Within r2SCAN meta-GGA, GdMnCu4 (Cmmm) (remark: the magnetic order is undecided) is found to have a maximum magnetic moment on an individual atom of 7.14 μ_B, a saturation magnetisation μ_0M_s of 0.00 T, a magnitude of the spin polarisation P at the Fermi energy of 0.00 % and a FM stabilisation energy against the most favourable competing order of -87 meV per magnetic atom.
ordered Sr0.5Ca0.5NiH3 (P4/mmm, No. 123) was studied in r²SCAN, from the optical spectrum, where its plasma frequency of the Drude term equals 5.00 eV.
Cs2NaAs3O9 (P213) (temperature: 300) was studied in r2SCAN meta-GGA, where its c-axis κ_lat at room temperature from first-principles Boltzmann transport (r²SCAN) equals 0.38 W m-1 K-1.
Within r²SCAN+U, Ca3VO4 (Pm-3m, No. 221) is found to have a mass density of 3.80 g/cm3 and a decomposition energy ΔE_d (compound minus competing phases) of 71 meV atom⁻¹.
Sn4As2Te (R-3m) was studied in r2SCAN meta-GGA, where its net magnetization equals 0.00 μB/atom.
Within the bands' velocities (r²SCAN, with PBEsol's spin-orbit correction), Sc4Sb3Te (Cmmm) is found to have a plasma frequency (r2SCAN, with any SOC correction) of 3.41 eV.
AlC2P (I-42d, No. 122) was studied in TASK, where its calculated E_g,dir^TASK − E_g,fund^TASK equals 0.00 eV.
LiCr(CO3)2 (R-3) was studied in r²SCAN+U (remark: the magnetic order is undecided), where its maximum magnetic moment on an individual atom equals 2.48 μ_B, its saturation magnetisation μ_0M_s equals 0.39 T and its FM stabilisation energy against the most favourable competing order equals 0.0 meV per magnetic atom.